Task: estimate the LDA on r2SCAN+rVV10 geometries result for a free-standing (010) slab of polar orthorhombic (Pca21) ZrO2 with 6 cation layers (polar axis c, 2×1 cell, bare, doped with 1 La for Zr and 1 interstitial H per 54 Å² cell, dopants in the second cation layer) (remark: not checked against measurements).
Answer: solution energy relative to hexagonal La2O3, H2O and monoclinic ZrO2 -1.317 eV per La and change in E_vac(dopant side) − E_vac(far side) due to doping -0.06 eV

Task: estimate the r2SCAN on r2SCAN+rVV10 geometries result for an isolated slab with 6 metal-atom layers built from bulk antipolar Pbca HfO2 in the (001) orientation (indexed on a 10.0 × 5.2 × 5.0 Å cell, bare, doped with 2 La for Hf and 1 O vacancy per 52 Å² cell, dopants in the second cation layer) (remark: not checked against measurements; includes a lasting rearrangement of the host).
Answer: La solution energy with hexagonal La2O3 as reactant and monoclinic HfO2 as product 0.151 eV per La and change in E_vac(dopant side) − E_vac(far side) due to doping -0.51 eV

Task: estimate the r2SCAN on r2SCAN+rVV10 geometries result for a free-standing (101) slab of tetragonal (P42/nmc) Hf0.5Zr0.5O2 with 6 cation layers (indexed on a 3.6 × 3.6 × 5.2 Å cell, Hf and Zr in alternate planes, bare, doped with 1 La for Hf and 1 F for O per 45 Å² cell, dopants in the second cation layer) (remark: not checked against measurements; includes a move of the F to the surface).
Answer: ΔE_sol for host + hexagonal La2O3 + HF → La-doped host + monoclinic HfO2 + H2O -1.150 eV per La and change in E_vac(dopant side) − E_vac(far side) due to doping -0.15 eV